Compound	Space group	Theory	Remark	Calculated extent of unoccupied surface states into the band gap [eV]	Calculated extent of occupied surface states into the band gap [eV]	Calculated total extent of surface states into the band gap [eV]
Bi2Ge2O7	No. 12	a search for surface states (r2SCAN)	may differ on a face or cut of like energy	0.00	0.00	0.00
TlGeCl3	No. 19	a search for surface states (r2SCAN+rVV10)	may differ on a face or cut of like energy	0.00	0.00	0.00